Computed values

GGA-PBE run on Pt₃Se₂Te₄ (Cm, monoclinic), Bi dopant on a Te site (Bi_Te) (site 1 of 4), 12.5% Bi doping finished: density of states N(E) averaged over approximately E_F ± 0.4 eV = 0.322 states/eV per atom
GGA-PBE run on LaRhSi3 (I4mm), Sb substituting for Si (5-fold site), 1 in 15 (remark: doubtful: the average over energy may be far from the value at the Fermi level itself, and can even change the other way) finished: density of states N(E) averaged over approximately E_F ± 0.4 eV = 0.329 states/eV per atom
HSE03 run on RbKTiCl6 (F-43m), Sb substituting for Ti, 1 in 4 finished: computed widest DOS gap near the Fermi level E_F = 1.679 eV, computed gap between the highest occupied and lowest unoccupied levels = 0.732 eV, total spin magnetic moment of the cell = 1 μ_B, highest spin moment of any atom = 0.223 μ_B
LDA run on quartz (silicon dioxide) (P3₁21, trigonal), B dopant on a Si site (B_Si), 16.7% B doping finished: total spin magnetic moment of the cell = 1 μ_B, highest spin moment of any atom = 0.140 μ_B
GGA-PBEsol run on BeHg₂Zn(001) surface (P2₁, monoclinic), film 18.8 angstroms in thickness finished: density of states N(E) averaged over approximately E_F ± 0.2 eV = 0.311 states/eV per atom
GGA-PBEsol run on Ni₄As₃Bi (Imm2, orthorhombic) finished: enthalpy of formation = -0.2 eV per atom
r2SCAN+D3(BJ) run on HfSnSe4 (P2/m), sheet, 1 layer finished: energy of cleavage = 0.3 J m⁻²
LDA run on CsI3 (Pnma), (010) surface, 10.2 Å film finished: valence band maximum below the vacuum level = 5.8 eV
PW91 run on rock-salt aluminum nitride finished: computed widest DOS gap near the Fermi level E_F = 4.658 eV, computed gap between the highest occupied and lowest unoccupied levels = 4.658 eV [measured: AlN (wurtzite, P63mc): band gap 6.2 eV (298 K)]
GGA-PBEsol run on alpha-molybdenum monoboride(110) surface, film 6.6 angstroms in thickness finished: mean nearest-neighbor separation = 1.997 Å, separation of the film's two opposite outermost atomic planes = 5.347 Å, shortest nearest-neighbor distance = 1.761 Å
GGA-PBE run on Li₂SrHfGe₂ (P-62m, hexagonal) finished: lattice parameter a = 6.923 Å, cell length c = 8.872 Å
HSE run on InGa₂Sb₃(100) surface (Imm2, orthorhombic), film 6.6 angstroms in thickness (remark: doubtful: the step to a band edge, which was taken from another method's bands, may not hold here) finished: electron affinity (EA) = 4.3 eV
GGA-PBE run on VF₂ (vanadium(II) fluoride) (P4₂/mnm, tetragonal) finished: lattice parameter a = 4.835 Å, cell length c = 3.290 Å, density ρ = 3.840 g/cc, mean nearest-neighbor separation = 2.096 Å, shortest nearest-neighbor distance = 2.096 Å [measured: a = 4.803, c = 3.235 Å (rutile), density 3.96 g/cm³ (293 K)]
SevenNet-0 (machine-learned potential) run on MgCuAs (P4/nmm, tetragonal), Ni dopant on a Cu site (Ni_Cu), 1 in every 8 substituted finished: ΔE_sub = -0.4 eV
PET-OMat-S+D3(BJ) (machine-learned potential) run on In₃GaTe₂Se₂ (P3m1, trigonal), Pb dopant on an In site (Pb_In) (next to 1 In and 3 Te), 1 in every 12 substituted finished: ΔE_sub = 0.9 eV
PET-MAD-S 1.6+D3(BJ) (machine-learned potential) run on chalcopyrite silver indium diselenide(110) surface, film 8.8 angstroms in thickness finished: surface energy per unit area = 0.5 J m⁻²
GGA-PBEsol run on GaP (gallium(III) phosphide), (110) surface plane, film 9.6 angstroms in thickness finished: surface energy per unit area = 0.9 J m⁻² [measured: surface energy 1.9 J/m² (zinc-blende, (110) face)]
HSE run on SiSn(100) surface (Pmma, orthorhombic), 4.1 Å layer with hydrogen surface passivation finished: electron affinity (EA) = 2.8 eV
PW91 run on rock-salt TiN (Fm-3m), (110) surface, 7.5 Å film finished: density of states N(E) averaged over approximately E_F ± 0.2 eV = 0.517 states/eV per atom
GGA-PBE run on Re₂Ru₃Pd₃ (P-1, triclinic), Au dopant on a Ru site (Au_Ru) (next to 5 Pd, 3 Re and 4 Ru), 1 in every 12 substituted finished: ΔE_sub = 0.4 eV
vdW-DF run on TiNb2N3 (Cmcm), Hf substituting for Nb (site 1 of 2), 25% Hf finished: density of states N(E) averaged over approximately E_F ± 0.4 eV = 0.418 states/eV per atom
GGA-PBEsol run on Mg4SeTe3 (P-4m2), P substituting for Se, 1 in 4 finished: lattice parameter a = 4.536 Å, cell length c = 12.17 Å, average distance from the dopant site to its 4 nearest neighbors = 2.552 Å, ΔV/V (per-atom volumes) = -0.487 %
RPBE run on GaBP₂ (P3m1, trigonal) (remark: doubtful: it includes the strain energy of another functional's geometry) finished: enthalpy of formation = -0.1 eV per atom
optB86b-vdW run on Li₂MgTl(110) surface (Fm-3m, cubic), film 9.4 angstroms in thickness finished: work function φ = 3.6 eV